First-principles data

Task: estimate the DFT-HSE06 result for the (010) surface of BaBi2O6 (space group Fddd) (6.1 Å film).
Answer: ionization potential 7.3 eV

Q: What does r2SCAN+SOC give for Y5BSe4 (space group I4/m, tetragonal)?
A: The density of states within about 0.4 eV of the Fermi level is 0.320 states/eV per atom.